compound & system & theory & remark & E$_a$ from the adsorbed state [eV] & transition-state level, with the zero of energy at the separated reactants [eV] \\
\hline
H–Si(110) (every top-layer Si singly H-terminated) & reaction aniline → NHPh* + H* (by N-H scission, opening one of the surface's Si-Si bonds), 1.25 nm² periodic slab model & optB88-vdW//r2SCAN+rVV10 & r2SCAN+rVV10 missed its lab check on barriers & 1.55 & 0.94 \\